First-principles data

TiHfZrNbO8 (Pmmm, no. 47) / PBE (remark: doubtful: it includes the strain energy of another functional's geometry) / energy of mixing from TiHf2NbO8 and TiZr2NbO8 in the Pmmm structure: 2.696 meV/atom